Relaxed structures from a DFT study of Cd on B's site at the B core of the 30° Shockley partial in BAs (F-43m)

They can include metastable forms and reference structures, such as a clean host or a free molecule. Learned potentials proposed many of the starting structures, and made any amorphous part.

The defect in the dipole's cell (As288B287Cd, charge +1), relaxed in r2SCAN:
576
Lattice="18.0959 -16.6167 0.8433 17.1672 16.6167 -0.6945 0 0 13.5337" pbc="T T T"
As 10.554 7.956 -0.282
B 12.535 8.624 -0.178
B 24.258 8.638 -0.206
B 14.578 3.102 -0.063
As 14.529 5.175 -0.121
As 20.397 5.176 -0.094
B 16.485 5.863 -0.097
B 22.336 5.875 -0.135
As 16.47 7.935 -0.109
As 22.319 7.936 -0.145
B 18.425 8.623 -0.101
As 12.566 10.713 -0.145
As 18.435 10.694 -0.075
B 14.545 11.401 -0.085
B 20.386 11.382 -0.093
As 18.506 2.412 -0.024
B 20.441 3.109 -0.048
As 14.654 13.479 0.031
As 20.415 13.454 -0.035
B 16.601 14.174 0.034
B 12.798 0.332 0.074
B 18.587 0.341 0.062
B 22.613 -2.406 0.224
As 10.905 -0.386 0.15
B 10.939 -2.471 0.257
B 9.052 -5.302 0.406
As 9.055 -3.281 0.399
As 26.693 -3.013 0.382
As 7.092 -5.936 0.502
B 26.682 -5.123 0.452
B 5.186 -2.473 0.612
As 5.235 -0.371 0.746
B 28.731 -2.349 0.816
B 3.353 0.354 0.834
As 34.799 -0.348 0.99
B 32.886 0.369 1.047
As 3.553 2.437 1.012
B 5.556 3.114 1.083
As 28.87 -0.269 1.201
As 5.597 5.192 1.154
B 29.115 3.216 1.334
As 29.137 5.258 1.349
B 7.582 5.857 1.313
B 9.568 8.664 1.376
As 9.649 2.365 1.495
As 27.184 2.535 1.498
As 11.565 5.17 1.486
As 23.319 5.195 1.545
B 13.532 5.859 1.549
B 25.247 5.919 1.455
As 13.524 7.939 1.532
As 25.237 7.965 1.459
As 21.429 2.422 1.645
B 11.608 3.09 1.558
B 23.354 3.129 1.586
As 17.472 5.171 1.605
B 19.418 5.862 1.597
As 19.401 7.929 1.586
B 15.489 8.625 1.578
B 21.346 8.62 1.559
As 15.51 10.701 1.611
As 21.348 10.681 1.578
B 17.473 11.392 1.629
As 8.098 -0.564 1.75
As 25.398 -0.29 1.749
B 21.523 0.351 1.726
As 15.575 2.408 1.654
B 17.518 3.102 1.654
As 17.534 13.467 1.707
B 19.482 14.164 1.69
As 13.745 -0.362 1.8
As 19.591 -0.349 1.757
B 9.906 0.314 1.808
B 15.675 0.338 1.765
As 15.809 -14.157 1.878
B 17.764 -13.466 1.858
As 17.804 -11.395 1.916
B 19.765 -10.709 1.928
As 19.779 -8.635 1.949
As 15.846 -5.875 1.936
B 17.791 -5.184 1.92
As 17.738 -3.114 1.871
As 23.658 -3.091 1.947
B 13.833 -2.433 1.884
B 19.677 -2.42 1.867
B 13.917 -10.688 1.974
As 13.919 -8.628 1.987
B 15.865 -7.941 1.951
B 21.743 -7.948 1.986
As 21.732 -5.87 1.965
B 11.943 -5.21 1.995
B 23.695 -5.17 2.021
As 11.911 -3.143 1.951
B 25.619 -2.354 1.991
As 25.695 -8.658 2.128
B 10.021 -7.977 2.088
As 10.014 -5.929 2.091
B 8.075 -2.569 2.082
As 27.679 -5.851 2.189
B 6.123 -5.254 2.218
B 27.167 0.576 2.191
As 6.137 -3.202 2.254
B 29.668 -5.19 2.365
B 6.352 0.318 2.414
As 29.731 -3.105 2.49
B 31.736 -2.43 2.542
As 2.399 -0.359 2.512
B 0.483 0.356 2.566
As 31.916 -0.342 2.719
B 30.038 0.363 2.815
As 6.558 2.386 2.768
As 30.086 2.467 2.958
B 8.579 3.028 3.09
As 8.579 5.138 3.05
As 26.205 5.294 3.142
B 10.556 5.851 3.141
B 28.164 5.933 3.056
As 10.555 7.949 3.103
B 26.205 3.289 3.15
B 22.341 5.874 3.247
As 22.322 7.935 3.239
B 12.532 8.628 3.203
B 24.265 8.629 3.179
As 12.552 10.716 3.227
As 12.619 2.399 3.299
As 24.322 2.459 3.28
B 14.574 3.094 3.32
B 20.446 3.108 3.334
As 14.529 5.163 3.258
As 20.402 5.176 3.289
B 16.484 5.858 3.285
As 16.473 7.93 3.273
B 18.427 8.621 3.281
As 18.441 10.692 3.306
B 14.529 11.399 3.299
B 20.394 11.384 3.288
As 20.439 13.457 3.345
B 18.606 0.343 3.44
B 24.356 0.368 3.388
As 18.511 2.413 3.358
As 14.586 13.476 3.388
B 16.56 14.17 3.407
As 18.713 -14.171 3.538
B 16.748 -2.423 3.547
As 16.674 -0.352 3.462
As 22.47 -0.336 3.452
B 12.74 0.331 3.478
B 14.855 -13.456 3.594
B 20.686 -13.474 3.556
As 14.883 -11.388 3.644
As 20.737 -11.402 3.62
B 16.833 -10.703 3.618
As 16.841 -8.633 3.638
B 18.795 -7.945 3.636
As 18.778 -5.874 3.62
B 14.864 -5.189 3.627
B 20.731 -5.185 3.636
As 14.818 -3.121 3.578
As 20.682 -3.113 3.577
B 10.926 -2.459 3.645
B 22.632 -2.406 3.594
As 10.809 -0.394 3.556
B 22.712 -10.722 3.677
As 22.732 -8.639 3.694
B 12.942 -7.948 3.689
As 12.928 -5.887 3.676
As 24.708 -5.854 3.746
As 11.001 -8.643 3.758
B 24.706 -7.951 3.785
B 9.028 -5.237 3.796
B 26.687 -5.137 3.832
As 9.016 -3.171 3.793
As 26.699 -3.031 3.776
As 7.09 -5.932 3.888
B 5.221 -2.477 3.993
B 27.223 0.568 4.014
B 28.732 -2.384 4.138
As 5.35 -0.391 4.104
B 3.424 0.344 4.189
As 34.76 -0.352 4.393
As 28.981 -0.316 4.446
As 3.566 2.43 4.387
B 32.837 0.357 4.454
B 5.562 3.105 4.456
As 5.6 5.187 4.532
As 27.21 2.517 4.731
B 29.131 3.196 4.669
As 29.144 5.242 4.713
B 7.583 5.852 4.694
B 9.565 8.656 4.76
As 9.622 2.353 4.885
B 11.595 3.078 4.943
As 11.56 5.158 4.87
As 23.316 5.195 4.936
B 13.533 5.842 4.925
B 25.247 5.915 4.864
As 13.529 7.912 4.899
As 25.238 7.963 4.86
B 21.344 8.618 4.942
As 25.515 -0.279 5.011
As 15.577 2.41 5.036
As 21.425 2.422 5.035
B 17.519 3.103 5.036
B 23.349 3.13 4.975
As 17.471 5.172 4.988
B 19.417 5.862 4.979
As 19.399 7.929 4.969
B 15.49 8.616 4.956
As 15.512 10.692 4.982
As 21.344 10.678 4.964
B 17.474 11.388 5.004
B 15.685 0.34 5.135
B 21.504 0.35 5.13
As 17.533 13.462 5.066
B 19.485 14.161 5.056
B 17.751 -13.471 5.246
As 17.733 -3.115 5.248
B 19.669 -2.422 5.239
As 13.762 -0.361 5.165
As 19.579 -0.349 5.156
B 9.798 0.3 5.246
As 15.792 -14.169 5.264
As 17.797 -11.399 5.3
B 19.76 -10.71 5.312
As 19.776 -8.636 5.332
B 15.863 -7.943 5.334
As 15.844 -5.877 5.319
As 21.732 -5.869 5.346
B 17.787 -5.186 5.302
As 11.915 -3.144 5.328
As 23.661 -3.083 5.323
B 13.837 -2.433 5.263
B 13.916 -10.693 5.351
As 13.919 -8.632 5.368
B 21.741 -7.948 5.369
B 11.945 -5.211 5.373
B 23.697 -5.167 5.399
B 25.632 -2.346 5.36
As 25.693 -8.665 5.511
B 10.021 -7.978 5.461
As 10.016 -5.931 5.456
As 27.671 -5.86 5.573
B 6.117 -5.259 5.606
B 8.048 -2.563 5.551
B 29.659 -5.202 5.748
As 6.123 -3.211 5.656
As 29.698 -3.111 5.825
B 31.702 -2.434 5.927
As 8.037 -0.56 5.913
As 2.424 -0.361 5.869
B 6.238 0.334 5.855
B 0.506 0.352 5.926
As 31.809 -0.343 6.13
B 29.856 0.378 6.234
As 6.532 2.396 6.163
As 30.031 2.463 6.34
As 8.573 5.135 6.436
B 28.17 5.911 6.43
B 8.568 3.031 6.478
B 26.264 3.113 6.522
As 26.239 5.199 6.518
B 10.552 5.844 6.524
As 10.554 7.937 6.482
As 14.529 5.172 6.645
B 22.334 5.875 6.631
As 22.318 7.936 6.622
B 12.544 8.587 6.563
B 24.257 8.639 6.56
As 12.572 10.645 6.57
B 24.5 0.381 6.74
As 12.628 2.402 6.68
As 18.505 2.412 6.742
As 24.34 2.44 6.655
B 14.578 3.102 6.705
B 20.439 3.109 6.717
As 20.396 5.177 6.673
B 16.485 5.861 6.67
As 16.47 7.933 6.657
B 18.424 8.622 6.665
As 18.434 10.692 6.69
B 14.537 11.381 6.67
B 20.385 11.381 6.673
As 14.624 13.461 6.735
As 20.413 13.453 6.73
As 16.658 -0.353 6.85
As 22.542 -0.338 6.81
B 12.799 0.332 6.841
B 18.586 0.341 6.827
B 16.585 14.163 6.767
As 18.718 -14.175 6.914
B 20.691 -13.479 6.932
As 20.66 -3.112 6.942
B 16.748 -2.424 6.931
B 22.594 -2.412 6.948
As 10.906 -0.386 6.918
B 14.826 -13.472 6.979
As 14.871 -11.399 7.026
As 20.736 -11.407 6.999
B 16.824 -10.71 7.001
As 16.837 -8.638 7.02
B 18.79 -7.95 7.019
As 18.773 -5.877 7
B 14.86 -5.19 7.011
B 20.724 -5.186 7.014
As 14.815 -3.121 6.962
B 10.94 -2.471 7.025
B 22.712 -10.729 7.057
As 10.996 -8.649 7.138
As 22.728 -8.645 7.075
B 12.939 -7.953 7.071
As 12.922 -5.89 7.059
As 24.696 -5.86 7.126
B 24.701 -7.957 7.167
B 9.052 -5.301 7.174
B 26.671 -5.14 7.211
As 9.055 -3.281 7.168
As 26.662 -3.027 7.161
As 7.092 -5.936 7.269
B 5.184 -2.474 7.379
B 28.708 -2.39 7.508
As 5.232 -0.372 7.512
B 3.349 0.352 7.6
As 34.783 -0.359 7.748
B 32.863 0.35 7.805
As 3.549 2.434 7.778
B 5.554 3.11 7.849
As 5.593 5.186 7.921
As 28.859 -0.315 7.972
B 29.108 3.185 8.077
As 29.136 5.237 8.104
B 7.579 5.849 8.078
B 9.562 8.651 8.137
B 25.247 5.916 8.214
As 25.237 7.963 8.222
As 9.649 2.365 8.262
As 27.176 2.512 8.267
B 11.608 3.09 8.326
B 23.353 3.13 8.349
As 11.565 5.169 8.254
As 23.318 5.195 8.309
B 13.532 5.859 8.318
As 13.523 7.935 8.294
B 15.488 8.624 8.344
B 21.345 8.62 8.326
As 21.346 10.682 8.345
As 15.574 2.41 8.423
As 21.428 2.421 8.409
B 17.518 3.103 8.422
As 17.47 5.172 8.373
B 19.417 5.863 8.364
As 19.399 7.93 8.354
As 15.506 10.699 8.37
B 17.468 11.391 8.392
As 8.097 -0.564 8.517
As 19.591 -0.349 8.521
As 25.377 -0.299 8.519
B 15.675 0.34 8.533
B 21.522 0.35 8.489
As 17.516 13.465 8.458
B 19.47 14.161 8.45
As 15.796 -14.174 8.636
B 17.753 -13.475 8.622
As 17.739 -3.115 8.633
B 19.679 -2.421 8.623
As 13.746 -0.362 8.568
B 9.907 0.314 8.576
As 17.796 -11.403 8.68
B 13.912 -10.699 8.737
B 19.758 -10.717 8.693
As 19.77 -8.643 8.714
B 15.863 -7.946 8.716
As 15.845 -5.878 8.701
As 21.713 -5.883 8.725
B 17.789 -5.186 8.685
As 11.912 -3.143 8.718
As 23.565 -3.105 8.664
B 13.835 -2.433 8.652
B 25.473 -2.382 8.692
As 13.917 -8.635 8.751
B 21.732 -7.96 8.751
B 11.944 -5.211 8.761
B 23.666 -5.187 8.775
B 8.073 -2.569 8.85
As 25.687 -8.67 8.894
B 10.021 -7.979 8.852
As 10.015 -5.93 8.857
As 27.668 -5.869 8.941
B 6.121 -5.254 8.984
As 29.849 -3.271 8.997
As 6.135 -3.202 9.021
B 27.164 0.552 8.975
B 29.696 -5.287 9.065
B 6.351 0.317 9.18
B 31.762 -2.461 9.268
As 2.393 -0.361 9.275
B 0.475 0.349 9.325
As 31.91 -0.366 9.486
As 6.558 2.386 9.535
B 30.045 0.36 9.58
As 30.09 2.483 9.712
As 8.579 5.139 9.818
B 28.165 5.925 9.814
B 8.579 3.029 9.857
B 26.196 3.297 9.906
As 26.202 5.3 9.903
B 10.555 5.855 9.909
As 10.554 7.956 9.869
B 24.265 8.628 9.943
As 24.316 2.463 10.045
As 14.526 5.172 10.031
B 22.342 5.874 10.013
As 16.469 7.934 10.041
As 22.321 7.935 10.005
B 12.533 8.633 9.973
B 18.425 8.624 10.049
As 12.558 10.721 9.987
As 12.619 2.401 10.067
As 18.512 2.412 10.125
B 14.573 3.1 10.091
B 20.447 3.107 10.1
As 20.402 5.176 10.056
B 16.483 5.862 10.055
As 18.436 10.696 10.073
B 14.534 11.398 10.066
B 20.39 11.385 10.056
As 20.429 13.458 10.11
As 16.676 -0.352 10.229
As 22.463 -0.335 10.219
B 12.74 0.332 10.246
B 18.608 0.342 10.207
B 24.349 0.374 10.156
As 14.59 13.474 10.15
B 16.559 14.168 10.171
As 18.706 -14.178 10.301
B 20.679 -13.481 10.321
As 14.822 -3.122 10.345
As 20.668 -3.114 10.343
B 16.755 -2.424 10.315
As 10.81 -0.393 10.322
B 14.859 -13.456 10.356
As 14.883 -11.387 10.409
As 20.728 -11.411 10.385
B 16.833 -10.705 10.384
B 22.701 -10.736 10.443
As 16.84 -8.634 10.404
B 18.793 -7.948 10.403
As 12.929 -5.888 10.441
As 18.774 -5.876 10.387
B 14.866 -5.19 10.394
B 20.727 -5.187 10.403
As 26.327 -3.134 10.42
B 10.927 -2.459 10.412
B 22.608 -2.406 10.354
As 22.713 -8.66 10.46
As 11.002 -8.646 10.52
B 12.943 -7.95 10.454
B 24.678 -7.985 10.55
As 24.661 -5.907 10.505
B 9.028 -5.238 10.562
B 26.609 -5.191 10.566
As 9.017 -3.171 10.559
As 7.09 -5.933 10.653
B 5.214 -2.477 10.759
B 27.214 0.612 10.806
Cd 28.585 -2.391 10.892
As 5.348 -0.39 10.87
B 3.422 0.343 10.954
As 34.765 -0.354 11.16
B 32.846 0.352 11.218
As 3.564 2.429 11.153
B 5.562 3.106 11.223
As 29.032 -0.026 11.333
As 5.599 5.188 11.299
B 29.131 3.21 11.442
As 27.188 2.568 11.508
As 29.144 5.256 11.481
B 7.585 5.855 11.462
B 9.566 8.676 11.522
As 11.559 5.166 11.638
B 25.247 5.918 11.629
As 25.237 7.965 11.626
As 9.623 2.356 11.652
B 11.595 3.082 11.711
B 23.349 3.131 11.743
As 23.316 5.197 11.703
B 13.528 5.858 11.701
B 19.418 5.863 11.746
As 13.522 7.938 11.68
As 19.398 7.93 11.736
B 15.489 8.625 11.728
B 21.344 8.618 11.709
As 21.343 10.679 11.731
As 25.501 -0.273 11.78
As 15.577 2.411 11.803
As 21.425 2.421 11.803
B 17.52 3.103 11.804
As 17.472 5.173 11.755
As 15.51 10.701 11.756
B 17.472 11.392 11.776
As 17.525 13.466 11.842
B 19.48 14.163 11.827
As 13.763 -0.361 11.931
As 19.58 -0.35 11.926
B 15.686 0.34 11.903
B 21.504 0.349 11.9
As 15.792 -14.165 12.031
B 17.752 -13.471 12.012
As 17.739 -3.115 12.021
B 13.839 -2.433 12.029
B 19.678 -2.421 12.017
B 9.798 0.302 12.012
As 17.798 -11.398 12.067
B 13.921 -10.689 12.118
B 19.76 -10.711 12.079
As 13.921 -8.628 12.135
As 19.774 -8.636 12.1
B 21.738 -7.951 12.137
B 15.866 -7.942 12.101
As 15.846 -5.875 12.087
As 21.726 -5.871 12.116
B 11.946 -5.212 12.139
B 17.79 -5.185 12.071
As 11.916 -3.144 12.094
As 23.611 -3.08 12.112
B 25.556 -2.349 12.113
B 10.022 -7.98 12.225
As 10.017 -5.932 12.221
B 23.69 -5.17 12.168
As 25.691 -8.66 12.277
As 27.663 -5.827 12.331
B 8.047 -2.563 12.316
B 6.117 -5.259 12.372
As 6.121 -3.21 12.421
B 29.673 -5.183 12.516
As 2.427 -0.36 12.636
B 6.238 0.336 12.621
B 31.795 -2.416 12.748
As 8.038 -0.559 12.678
B 0.512 0.354 12.693
As 29.899 -3.121 12.851
As 31.84 -0.312 12.918
As 6.532 2.398 12.93
B 29.915 0.489 13.058
As 30.056 2.546 13.142
B 8.57 3.035 13.245
As 8.575 5.142 13.203
B 28.171 5.918 13.202
B 26.257 3.137 13.298
As 26.235 5.215 13.291
B 10.553 5.855 13.292
As 12.629 2.403 13.446
As 24.34 2.443 13.425
B 24.5 0.38 13.507
As 16.658 -0.354 13.617
As 22.543 -0.336 13.586
As 18.721 -14.172 13.681
B 20.693 -13.477 13.699
As 14.816 -3.121 13.73
As 20.672 -3.108 13.736
B 16.749 -2.425 13.7
B 14.848 -13.442 13.752
As 14.884 -11.377 13.797
As 20.739 -11.403 13.766
B 16.834 -10.699 13.77
B 22.715 -10.725 13.825
As 16.842 -8.63 13.789
As 22.732 -8.64 13.843
B 12.94 -7.951 13.839
B 18.795 -7.944 13.788
As 12.923 -5.888 13.826
As 18.779 -5.873 13.772
B 14.862 -5.19 13.778
B 20.732 -5.182 13.789
As 10.996 -8.643 13.906
B 24.706 -7.949 13.935
As 24.705 -5.849 13.897
